Simulation summary

SrPbF6 (R-3, rhombohedral), +4.5% [1-100]/[11-20] shear strain by GGA-PBEsol (remark: without LO-TO splitting) → highest-frequency Γ mode without LO–TO splitting 540 cm⁻¹
AgB (I4/mmm) by LDA (VWN) → electronic density of states near the Fermi level (within about 0.2 eV) 0.277 states/eV per atom, ⟨v_F⟩ 8.379 10⁵ m/s
Mg2CoZn2Cd (C2/m, monoclinic) by r²SCAN+rVV10 → electronic density of states near the Fermi level (within about 0.2 eV) 0.325 states/eV per atom, spin polarisation near the Fermi level -36.59 %, largest local spin magnetic moment μ_spin 1.554 Bohr magnetons
TaMo2Pt (P42/mmc, tetragonal) by MACE-MPA-0 (machine-learned potential) → G_VRH 81.51 GPa, E_Hill 222.5 GPa, second-order elastic constant C11 455.4 GPa, second-order elastic constant C12 188.0 GPa, second-order elastic constant C13 188.2 GPa, second-order elastic constant C33 429.4 GPa
CoAuCu (P3m1, trigonal), +1% biaxial strain parallel to (11-20) by r²SCAN → lowest q = 0 optical phonon frequency ν_opt (minus sign if imaginary) 57.51 cm⁻¹
FeRh3Al2 (P4/mmm), -3% uniaxial strain along [100] by SevenNet-l3i5 (machine-learned potential) (remark: without LO-TO splitting) → highest-frequency Γ mode without LO–TO splitting 376 cm⁻¹
RuCo2Ni2 (C2/m, monoclinic) by PBEsol+DMFT → largest long-lived d-shell local moment in the paramagnetic state 0.993 Bohr magnetons, instantaneous d-shell moment (maximum over sites) 1.697 Bohr magnetons, quasiparticle mass enhancement 2.351
HgBe4S5 (I-4m2, tetragonal), -3% strain along [110], no Poisson relaxation by PET-OMAD-S+D3(BJ) (machine-learned potential) → energy difference ΔE with respect to the unstrained lattice 5.832 meV per atom, σ (uniaxial, tension positive) -4.048 GPa